[HSE06 hybrid DFT] monoclinic LaY2Lu3N6 (C2/m, No. 12) (remark: doubtful: it includes the strain energy of another functional's geometry): energy of mixing from LaY5N6 and LaLu5N6 in the C2/m structure = 3.656 meV/atom
[PET-MAD-S 1.6 (machine-learned potential)] LaYLu4N6 (C2) (remark: doubtful: the cell and its end members may not have kept one structure): energy of mixing from LaY5N6 and LaLu5N6 in the C2/m structure = 5.359 meV/atom